DFT results

According to r²SCAN+rVV10 on rescaled r²SCAN geometries, Ar bound to the Si vacancy in Ni2Si (space group No. 62) (remark: not checked against measurements; the whole cell distorts with the interstitial, so it may depend much on the cell's size; the small cell strains the interstitial, raising its energy) has a base-10 logarithm of the number of vacancies per host atom needed to bind half of the argon atoms at 100 °C of -69.2, a base-10 logarithm of the number of vacancies per host atom needed to bind half of the argon atoms at 400 °C of -38.4 and a base-10 logarithm of the number of vacancies per host atom needed to bind half of the argon atoms at 800 °C of -24.1.
At the r²SCAN+rVV10 on rescaled r²SCAN geometries level, Ar bound to the N vacancy in Ti2N (space group No. 136) (remark: not checked against measurements) shows a base-10 logarithm of the number of vacancies per host atom needed to bind half of the argon atoms at 100 °C of -14.5, a base-10 logarithm of the number of vacancies per host atom needed to bind half of the argon atoms at 400 °C of -7.9 and a base-10 logarithm of the number of vacancies per host atom needed to bind half of the argon atoms at 800 °C of -4.8.
At the RPBE on rescaled r²SCAN geometries level, Ar trapped at a vacancy of Si in RuSi (space group Pm-3m) (remark: not checked against measurements; the small cell strains the interstitial, raising its energy) shows a base-10 logarithm of the number of vacancies per host atom needed to bind half of the argon atoms at 100 °C of -78.7, a base-10 logarithm of the number of vacancies per host atom needed to bind half of the argon atoms at 400 °C of -43.1 and a base-10 logarithm of the number of vacancies per host atom needed to bind half of the argon atoms at 800 °C of -26.7.